Computed values

- orthorhombic BaNi2Si (No. 59): r²SCAN absolute value of the nuclear quadrupole coupling constant of nickel 22.6 MHz, highest nuclear quadrupole resonance frequency of nickel 11.4 MHz, electric field gradient Vzz at Si 3.60 ×10²¹ V/m², EFG asymmetry (Si) 0.25
- tetragonal K3FeO2 (No. 92): r²SCAN Bader volume averaged over K sites 21.6 Å³, Bader volume averaged over Fe sites 29.6 Å³, Bader volume averaged over O sites 19.2 Å³
- trigonal Rb2WF6 (No. 164): r2SCAN+U average partial charge on rubidium by Bader partitioning 0.93 e, average partial charge on tungsten by Bader partitioning 2.72 e, average partial charge on fluorine by Bader partitioning -0.76 e
- monoclinic SrMg11Zn (No. 12): r²SCAN 3d orbital population per Zn atom (occupied states) 10, Zn 3d-band center vs. EF (occupied states) -7.42 eV